Computed values

We ran HSE06 with spin–orbit coupling on holes in C5H5N2NaO4 (P-1) and found that its Seebeck coefficient at 900 K (doping 1e+18 per cm³) is 744 μV/K, its Seebeck coefficient at 900 K (doping 1e+19 per cm³) is 545 μV/K, its Seebeck coefficient at 900 K (doping 1e+20 per cm³) is 347 μV/K and its Seebeck coefficient at 900 K (doping 1e+21 per cm³) is 154 μV/K.

When hole transport in triclinic barium strontium bismuth oxide BaSr3Bi4O12 (P1) is calculated with HSE06 with spin–orbit coupling, the Seebeck coefficient at 900 K (doping 1e+18 per cm³) is 527 μV/K, the Seebeck coefficient at 900 K (doping 1e+19 per cm³) is 536 μV/K, the Seebeck coefficient at 900 K (doping 1e+20 per cm³) is 341 μV/K and the Seebeck coefficient at 900 K (doping 1e+21 per cm³) is 146 μV/K.